DFT results

With DFT-HSE06, we obtain for Ba5Zr2N6 [C2/c] a theoretical smallest valence-to-conduction band separation at the same k-point of 2.11 eV and a theoretical band gap with SOC of 2.10 eV.
With DFT-r2SCAN, we obtain for Zr6Ir5Cu [Immm] an EFG V_zz (Cu) of 0.69 ×10²¹ V/m², a Cu quadrupolar asymmetry parameter η_Q of 0.06, a Cu quadrupolar coupling constant C_Q (absolute value) of 3.66 MHz and a highest nuclear quadrupole resonance frequency of copper of 1.83 MHz.
With r2SCAN+rVV10, we obtain for C9H3N3 [P2_1] an E_form of 0.27 eV atom⁻¹.
Calculations on ZrCoRhSi2 [I-4m2] with DFT-r2SCAN yield a Fermi-level DOS projected onto Zr 4d orbitals (per eV per Zr atom) of 0.66, a Fermi-level DOS projected onto Co 3d orbitals (per eV per Co atom) of 0.52, a Fermi-level DOS projected onto Rh 4d orbitals (per eV per Rh atom) of 0.26 and a Fermi-level DOS projected onto Si 3p orbitals (per eV per Si atom) of 0.12.